* InGaZnO4 (amorphous, low density, 5.53 g/cm³), O atom (bonded to 2 In and 1 Ga at 1.84 to 2.13 Å), quenched, defect-free, sample ID 4: r²SCAN (remark: such values missed their lab check; a learned potential made the glass) NQCC C_Q for ¹⁷O 4.55 MHz, asymmetry parameter of the nuclear quadrupole interaction 0.38
* amorphous In2O3, O atom (bonded to 4 In; 3.96 Å from the defect) at interstitial H (charge -1; as H on metal; nearest metals In at 1.9 Å, In at 1.9 Å, In at 2.7 Å, In at 2.7 Å and In at 3.4 Å): HSE06 on r²SCAN geometries (remark: such values missed their lab check; a learned potential made the glass; usually not the lowest form at this charge; includes a lasting rearrangement of the glass) NQCC C_Q for ¹⁷O -2.27 MHz
* amorphous In-Ga-Zn oxide (In:Ga:Zn = 5:1:3), O atom (bonded to 3 In and 1 Zn at 2.09 to 2.30 Å), defect-free, quenched sample 2: LAK on r²SCAN geometries (remark: such values missed their lab check; a learned potential made the glass) NQCC C_Q for ¹⁷O 3.48 MHz
* amorphous In-Ga-Zn-O (In:Ga:Zn = 4:2:3), O atom (bonded to 2 In and 1 Ga at 1.90 to 2.11 Å), quenched, defect-free, sample ID 2: r²SCAN with semicore states (remark: such values missed their lab check; a learned potential made the glass) NQCC C_Q for ¹⁷O 6.14 MHz
* amorphous In-Ga-Zn-O (In:Ga:Zn = 3:1:1), O atom (bonded to 2 In, 1 Ga and 1 Zn; 3.28 Å from the defect) at interstitial H (charge +1; as a hydroxyl; nearest metals In at 2.6 Å, In at 2.7 Å, In at 2.8 Å, Ga at 2.8 Å and In at 3.0 Å): HSE06 on r²SCAN geometries (remark: such values missed their lab check; a learned potential made the glass) NQCC C_Q for ¹⁷O 2.14 MHz
* amorphous In-Ga-Zn-O (In:Ga:Zn = 1:1:2), O atom (bonded to 4 In; 2.86 Å from the defect) at an O vacancy holding two H (charge 0; as two H on metals; the missing O was bonded to 2 In and 2 Zn; nearest metals Zn at 1.8 Å, In at 2.2 Å, In at 2.4 Å, Zn at 3.0 Å and Ga at 3.4 Å): LAK on r²SCAN geometries (remark: such values missed their lab check; a learned potential made the glass; the sign means little, as η is near 1) NQCC C_Q for ¹⁷O 0.97 MHz
* amorphous Ga2O3 (a-Ga2O3), O atom (bonded to 3 Ga; 2.65 Å from the defect) at interstitial H (charge -1; as H on metal; nearest metals Ga at 1.6 Å, Ga at 2.5 Å, Ga at 2.6 Å, Ga at 2.8 Å and Ga at 3.7 Å): r²SCAN (remark: such values missed their lab check; a learned potential made the glass; usually not the lowest form at this charge; includes a lasting rearrangement of the glass) NQCC C_Q for ¹⁷O 6.20 MHz, asymmetry parameter of the nuclear quadrupole interaction 0.48
* amorphous In-Ga-Zn-O (In:Ga:Zn = 2:1:1), O atom (bonded to 1 Ga and 2 Zn; 3.82 Å from the defect) at an O vacancy (charge +2; the missing O was bonded to 3 In; nearest metals In at 2.2 Å, In at 2.5 Å, Ga at 2.7 Å, Zn at 2.7 Å and Zn at 2.8 Å): r²SCAN (remark: such values missed their lab check; a learned potential made the glass; includes a lasting rearrangement of the glass) NQCC C_Q for ¹⁷O 4.78 MHz, asymmetry parameter of the nuclear quadrupole interaction 0.65
* amorphous In-Ga-Zn-O (In:Ga:Zn = 1:3:2), O atom (bonded to 2 Ga and 1 Zn; 2.85 Å from the defect) at interstitial H (charge -1; as a hydroxyl; nearest metals Zn at 2.4 Å, In at 2.7 Å, In at 2.8 Å, Ga at 2.8 Å and Ga at 3.0 Å): LAK on r²SCAN geometries (remark: such values missed their lab check; a learned potential made the glass; it may ionize in a larger cell; metals trap two of the electrons, and in HSE06 such forms are almost never as stable as charge +1) NQCC C_Q for ¹⁷O 5.19 MHz
* non-crystalline In-Zn oxide of metal composition In:Zn = 5:1, O atom (bonded to 3 In and 1 Zn; to 3 In without the defect; 2.42 Å from the defect) at an O vacancy (charge +2; the missing O was bonded to 2 In and 1 Zn; nearest metals In at 1.9 Å, Zn at 2.0 Å, In at 2.2 Å, In at 3.0 Å and In at 3.2 Å): LAK on r²SCAN geometries (remark: such values missed their lab check; a learned potential made the glass; the structure isn't a minimum in HSE06) NQCC C_Q for ¹⁷O -2.31 MHz
* amorphous In-Ga-Zn-O (In:Ga:Zn = 2:1:3), O atom (bonded to 3 In and 1 Zn; 3.18 Å from the defect) at interstitial H (charge -1; as H on metal; nearest metals Zn at 1.6 Å, Zn at 1.9 Å, Zn at 2.1 Å, Zn at 2.3 Å and Zn at 3.0 Å): r²SCAN (remark: such values missed their lab check; a learned potential made the glass; usually not the lowest form at this charge) NQCC C_Q for ¹⁷O 3.28 MHz, asymmetry parameter of the nuclear quadrupole interaction 0.35
* amorphous In-Ga-Zn oxide (In:Ga:Zn = 1:2:1), O atom (bonded to 1 In, 1 Ga and 2 Zn; 3.76 Å from the defect) at an O vacancy (charge +2; the missing O was bonded to 1 In and 2 Ga; nearest metals In at 1.8 Å, Ga at 2.1 Å, Ga at 2.9 Å, Zn at 3.2 Å and Ga at 3.3 Å): r²SCAN (remark: such values missed their lab check; a learned potential made the glass) NQCC C_Q for ¹⁷O -3.40 MHz, asymmetry parameter of the nuclear quadrupole interaction 0.35
* amorphous In-Ga-Zn oxide (In:Ga:Zn = 4:1:1), O atom (bonded to 3 In and 1 Ga; 3.09 Å from the defect) at an O vacancy holding one H (charge +1; as H on metal; the missing O was bonded to 2 In, 1 Ga and 1 Zn; nearest metals Ga at 2.0 Å, Zn at 2.2 Å, In at 2.4 Å, In at 2.6 Å and In at 2.8 Å): LAK on r²SCAN geometries (remark: such values missed their lab check; a learned potential made the glass) NQCC C_Q for ¹⁷O 3.00 MHz
* amorphous In-Ga-Zn-O (In:Ga:Zn = 1:3:6), O atom (bonded to 1 Ga and 3 Zn; 3.06 Å from the defect) at interstitial H (charge -1; as a hydroxyl; nearest metals Zn at 2.5 Å, Ga at 2.5 Å, In at 2.6 Å, Zn at 2.6 Å and Zn at 2.9 Å): r²SCAN (remark: such values missed their lab check; a learned potential made the glass; metals trap two of the electrons, and in HSE06 such forms are almost never as stable as charge +1; includes a lasting rearrangement of the glass; the sign means little, as η is near 1) NQCC C_Q for ¹⁷O -2.29 MHz, asymmetry parameter of the nuclear quadrupole interaction 0.92
* amorphous In-Ga-Zn-O (In:Ga:Zn = 3:1:2), O atom (bonded to 2 In and 1 Zn; 3.80 Å from the defect) at an O vacancy holding one H (charge +1; as H on metal; the missing O was bonded to 3 In and 1 Zn; nearest metals Zn at 1.7 Å, In at 2.2 Å, In at 2.5 Å, In at 2.6 Å and In at 3.4 Å): HSE06 on r²SCAN geometries (remark: such values missed their lab check; a learned potential made the glass; includes a lasting rearrangement of the glass) NQCC C_Q for ¹⁷O 5.79 MHz
* non-crystalline In-Ga oxide of metal composition In:Ga = 3:1, O atom (bonded to 2 In and 1 Ga; to 3 In and 1 Ga without the defect; 3.71 Å from the defect) at interstitial H (charge +1; as a hydroxyl; nearest metals In at 2.4 Å, Ga at 2.6 Å, In at 2.7 Å, In at 2.9 Å and Ga at 3.2 Å): HSE06 on r²SCAN geometries (remark: such values missed their lab check; a learned potential made the glass) NQCC C_Q for ¹⁷O 3.49 MHz
* amorphous In-Ga-Zn-O (In:Ga:Zn = 2:1:2), O atom (bonded to 1 In, 1 Ga and 2 Zn; 3.57 Å from the defect) at interstitial H (charge +1; as a hydroxyl; nearest metals Ga at 2.4 Å, In at 2.4 Å, In at 2.7 Å, Zn at 2.8 Å and Zn at 3.0 Å): HSE06 on r²SCAN geometries (remark: such values missed their lab check; a learned potential made the glass) NQCC C_Q for ¹⁷O -1.61 MHz